With PBEsol, we obtain for InCuO (No. 39) (uniaxially strained by -1.5% along [100], zero transverse strain) (remark: doubtful) a uniaxial stress, positive in tension of -1.292 GPa.
Calculations on CoNiSi4 (No. 166) (uniaxial strain ∥ [0001]: -1.5%) with PBEsol (remark: doubtful) yield a uniaxial stress, positive in tension of -4.312 GPa.
Calculations on InGaN2 (No. 26) (uniaxial strain ∥ [001]: -1.5%) with PBE (remark: doubtful) yield a uniaxial stress, positive in tension of -3.376 GPa.
Calculations on In5GaSb6 (No. 6) (uniaxially strained by +2.4% along [010], zero transverse strain) with PBEsol yield a uniaxial stress, positive in tension of 1.733 GPa.
With PBEsol, we obtain for W3MoO12 (No. 38) (uniaxially strained by -3% along [100], zero transverse strain) a uniaxial stress, positive in tension of -10.39 GPa.
With r²SCAN, we obtain for high quartz (silica) (uniaxially strained by +1.5% along [1-100], zero transverse strain) a uniaxial stress, positive in tension of 3.182 GPa.
With revPBE+D3(BJ), we obtain for Cu6Hg3As4S12 (No. 146) (uniaxial strain ∥ [0001]: +1.5%) a uniaxial stress, positive in tension of 1.020 GPa.
Calculations on CuAu-ordered Ga2AsSb (No. 115) (uniaxial strain ∥ [001]: +4.5%) with PBE (remark: doubtful) yield a uniaxial stress, positive in tension of 3.034 GPa.